LuVO3 (Pnma); r2SCANh; density 8.37 g/cm³; energy above competing phases -25 meV/atom
PdV2N (P63/mmc); r²SCAN; density 8.01 g/cm³; energy above competing phases 61 meV/atom; cohesive energy 5.36 eV/atom; states at Fermi level 0.64 per eV per atom